crystal	symmetry	system	method	remark	result
Cu2HgSnS4	I-42m	+1% uniaxial strain along [110]	DFT-r2SCAN	-	lowest optical phonon frequency at Γ (imaginary shown as negative) 43.90 cm⁻¹
Zr₂Zn	No. 194	-	MACE-MPA-0 (machine-learned potential)	-	lowest optical phonon frequency at Γ (imaginary shown as negative) 50.39 cm⁻¹
Rb₄TeSe	No. 123	-	vdW-DF-cx	-	lowest optical phonon frequency at Γ (imaginary shown as negative) 48.84 cm⁻¹
TiTaInC	No. 186	-	DFT-PBEsol	-	lowest optical phonon frequency at Γ (imaginary shown as negative) 61.26 cm⁻¹; phonon resistivity ρph perpendicular to c at T = 300 K 21.78 micro-ohm cm; phonon resistivity ρph parallel to c at T = 300 K 22.49 micro-ohm cm; e-ph coupling constant 0.224; average distance an electron travels between collisions at 300 K 13.64 nm
wurtzite CdTe	No. 186	+0.75% biaxial strain in the (11-20) plane	DFT-PBEsol	-	lowest optical phonon frequency at Γ (imaginary shown as negative) 27.78 cm⁻¹
Rb₃Ag₂I₅	No. 71	-	SevenNet-l3i5+D3(BJ) (machine-learned potential)	-	lowest optical phonon frequency at Γ (imaginary shown as negative) 15.29 cm⁻¹
CsRb₂BiF₆	No. 146	-	DFT-r2SCAN	-	lowest optical phonon frequency at Γ (imaginary shown as negative) 62.26 cm⁻¹; average ε∞ 2.177; zero-frequency electronic refractive index (directional average) 1.476; ne − no -0.016
Cd₆SeS₃Te₂	No. 5	+3.6% shear strain between [100] and [010]	DFT-PBEsol	-	lowest optical phonon frequency at Γ (imaginary shown as negative) 35.56 cm⁻¹
CuC₄N₃	No. 46	-	r2SCAN+D3(BJ)	doubtful: it relaxed to a cell whose proportions differ from the given one's by over 8%	lowest optical phonon frequency at Γ (imaginary shown as negative) 64.06 cm⁻¹
SrZn₃O₄	No. 221	-	DFT-PBEsol	-	lowest optical phonon frequency at Γ (imaginary shown as negative) -183.9 cm⁻¹
Mg3Zn3S2Se4	Cm	+2% uniaxial strain along [010], other dimensions held	MACE-MPA-0 (machine-learned potential)	-	lowest optical phonon frequency at Γ (imaginary shown as negative) 51.87 cm⁻¹
PbSbTe₃	No. 11	-	DFT (LDA)	-	lowest optical phonon frequency at Γ (imaginary shown as negative) 33.10 cm⁻¹
MoNi₂	No. 71	on the lattice of MoPt2	EAM (force field)	-	lowest optical phonon frequency at Γ (imaginary shown as negative) 78.25 cm⁻¹
Y₂Ni₂Te	No. 187	-	DFT-PBEsol	-	lowest optical phonon frequency at Γ (imaginary shown as negative) 86.38 cm⁻¹; phonon resistivity ρph perpendicular to c at T = 300 K 69.63 micro-ohm cm; phonon resistivity ρph parallel to c at T = 300 K 180.0 micro-ohm cm; e-ph coupling constant 0.641; average distance an electron travels between collisions at 300 K 1.952 nm
Cu₂Au₂Ag	No. 15	-	PET-OMat-S (machine-learned potential)	-	lowest optical phonon frequency at Γ (imaginary shown as negative) 32.68 cm⁻¹
FeRhF₆	No. 148	-	DFT-PBEsol	-	lowest optical phonon frequency at Γ (imaginary shown as negative) 133.6 cm⁻¹
fluorite-type PtGa₂	No. 225	-1% uniaxial strain along [001]	SevenNet-0 (machine-learned potential)	-	lowest optical phonon frequency at Γ (imaginary shown as negative) 130.9 cm⁻¹
Y₄SbS₃	No. 65	-	DFT-HSE06	-	lowest optical phonon frequency at Γ (imaginary shown as negative) 84.03 cm⁻¹
MnRu₂As	No. 225	-	DFT-r2SCAN	-	lowest optical phonon frequency at Γ (imaginary shown as negative) 174.7 cm⁻¹
NiCo₂Al₃	No. 123	-	PET-OMat-S (machine-learned potential)	-	lowest optical phonon frequency at Γ (imaginary shown as negative) 154.2 cm⁻¹
Ti3Ge	I4/mmm	-	DFT-HSE06	-	lowest optical phonon frequency at Γ (imaginary shown as negative) 176.2 cm⁻¹
L12 TaCo₃	-	+1.5% biaxial strain in the (001) plane	DFT-PBEsol	-	lowest optical phonon frequency at Γ (imaginary shown as negative) 164.1 cm⁻¹
W₄Si₃Ge₅	No. 44	at 10 GPa	DFT-r2SCAN	-	lowest optical phonon frequency at Γ (imaginary shown as negative) 136.2 cm⁻¹
BaLaZn₃In	No. 156	-	DFT-HSE06	-	lowest optical phonon frequency at Γ (imaginary shown as negative) 40.82 cm⁻¹